Simulation summary

Calculations on the reaction Ru(acac)2(CO)2 → Ru(acac)2(CO)* + CO (Ru(acac)2(CO)2 = bis(acetylacetonato)dicarbonylruthenium) on methylated a-SiO2 (SiOCH model) with 2.8 Si-CH3 and 1.4 OH per nm² (lateral cell area 1.45 nm², under 10 Pa of gas) with transition-state theory on rev-vdW-DF2//r2SCAN+rVV10 (remark: this method missed its lab check on sticking probabilities; one patch of a glass that a learned potential made; the slab may have a lower form; with estimated vibrations) yield a log10 of the net rate per site in s⁻¹ at 150 °C, ignoring competing reactions of -14.6, a log10 of the net rate per site in s⁻¹ at 250 °C, ignoring competing reactions of -12.4, a log10 of the net rate per site in s⁻¹ at 350 °C, ignoring competing reactions of -10.9 and a log10 of the net rate per site in s⁻¹ at 450 °C, ignoring competing reactions of -9.8.